Computed values

formula  case  method  remark  isotropic ²⁹Si hyperfine coupling a [MHz]  axial ²⁹Si hyperfine coupling b (A∥ = a + 2b) [MHz]
diamond cubic Si  H<sub>i</sub>-Fe<sub>i</sub>, charge 0, spin 3/2, about Cs symmetry, nucleus: Si with 3 Si at 2.36 to 2.42 Å and 1 Fe at 2.44 Å, 2.44 Å from the atom with the most spin  PBEsol on HSE06 geometries  the isotropic part lacks core polarization  -23.8  -5.67